DFT results

CdZn3Se2Te2 (Pmm2), Cl substituting for Se (next to 4 Zn), 1 in 8 by DFT (LDA) (remark: doubtful: it includes the strain energy of another functional's geometry) => substitution energy 0.9 eV
Zn5SSe2Te2 (Cm), P substituting for Se (site 1 of 2), 1 in 6 by PET-MAD-S 1.6 (machine-learned potential) => substitution energy 1.4 eV
Pt₃Ni₅ (C2/m, #12), Fe-for-Ni substitution (next to 9 Ni and 3 Pt), substitution level 1/15 by r2SCAN+rVV10 (remark: doubtful: it includes the strain energy of another functional's geometry) => substitution energy -0.5 eV
Ta₃B₂ (P4/mbm, #127), Te-for-B substitution, substitution level 1/12 by DFT-HSE06 (remark: doubtful: it includes the strain energy of another functional's geometry) => substitution energy 4.8 eV
CoAl11 (P-3m1), Ga substituting for Co, 1 in 4 by DFT-r2SCAN (remark: doubtful) => substitution energy 1.0 eV
LuBiO₃ (Cc, #9), Sb-for-Bi substitution (3-fold site), substitution level 1/8 by SevenNet-l3i5 (machine-learned potential) (remark: doubtful) => substitution energy -0.2 eV
W₂Si (I4/mcm, #140), Sn-for-Si substitution, substitution level 1/8 by r2SCAN-L => substitution energy 4.1 eV
Nb₃V₂CN₄ (P3m1, #156), Ta-for-Nb substitution (site 1 of 3), substitution level 1/12 by DFT-r2SCAN => substitution energy 0.0 eV
AgSnBi (F4̄3m, #216), Mg-for-Ag substitution, substitution level 1/8 by PET-OMat-S (machine-learned potential) => substitution energy -0.2 eV
ordered GaTe₀.₂₅S₀.₇₅ (Cm, #8), Se-for-S substitution (site 1 of 3), substitution level 1/12 by PET-OMat-S (machine-learned potential) (remark: doubtful: it includes the strain energy of another functional's geometry) => substitution energy 0.0 eV
BaCu₃InS₄ (Ama2, #40), Ga-for-In substitution, substitution level 1/4 by r2SCAN+SOC (remark: doubtful: it includes the strain energy of another functional's geometry) => substitution energy -0.2 eV
MgHg3Se4 (P-43m), I substituting for Se, 1 in 16 by DFT-PBEsol => substitution energy 0.1 eV
Sc₄RuZnGa₂ (R3̄m, #166), Ir-for-Ru substitution, substitution level 1/4 by MS1 (remark: doubtful: it includes the strain energy of another functional's geometry) => substitution energy -0.7 eV
Cd₃Zn₅Se₄Te₄ (R3m, #160), As-for-Se substitution (site 4 of 4), substitution level 1/12 by PET-OMAD-S (machine-learned potential) => substitution energy 1.6 eV
TiPd2 (I4/mmm), In substituting for Pd, 1 in 18 by DFT-r2SCAN => substitution energy -0.2 eV
chalcopyrite-type ZnSiP₂, Mn-for-Si substitution, substitution level 1/10 by r2SCAN+rVV10 => substitution energy 1.3 eV